DFT results

With r²SCAN, we obtain for HfSnO4 (space group P2/c) (temperature: 300) a maximum directional lattice thermal conductivity at 300 K from the Boltzmann transport equation with r2SCAN of 18.23 W/m·K, an isotopically pure average lattice thermal conductivity at 300 K (r2SCAN, BTE) of 16.18 W/m·K, a 4ph scattering rate Γ_4ph normalised by the total rate for heat-carrying modes at 300 K (BTE with r2SCAN force constants) of 2.7 %, a phonon MFP at 50% of cumulative κL at 300 K from the Boltzmann transport equation with r2SCAN of 77.6 nm, a κ_lat along the a axis at 300 K from the phonon Boltzmann equation in r2SCAN of 17.36 W/m·K and a lattice thermal cond. κ_latt ∥ b (T = 300 K, r2SCAN, Boltzmann eq.) of 12.68 W/m·K.
Calculations on AgCu2PS4 (space group Pmn21) with r²SCAN yield a maximum directional lattice thermal conductivity at 300 K from the Boltzmann transport equation with r2SCAN of 1.33 W/m·K.
Calculations on Sc2SeS2 (space group Immm) with r²SCAN yield a maximum directional lattice thermal conductivity at 300 K from the Boltzmann transport equation with r2SCAN of 12.85 W/m·K.
With r²SCAN, we obtain for AgCuZnSnTe4 (space group I-4) (temperature: 300) a maximum directional lattice thermal conductivity at 300 K from the Boltzmann transport equation with r2SCAN of 3.53 W/m·K, an isotopically pure average lattice thermal conductivity at 300 K (r2SCAN, BTE) of 3.50 W/m·K, a 4ph scattering rate Γ_4ph normalised by the total rate for heat-carrying modes at 300 K (BTE with r2SCAN force constants) of 19.7 %, a phonon MFP at 50% of cumulative κL at 300 K from the Boltzmann transport equation with r2SCAN of 130.0 nm, a κ_lat along the a axis at 300 K from the phonon Boltzmann equation in r2SCAN of 3.53 W/m·K and a lattice thermal cond. κ_latt ∥ b (T = 300 K, r2SCAN, Boltzmann eq.) of 3.53 W/m·K.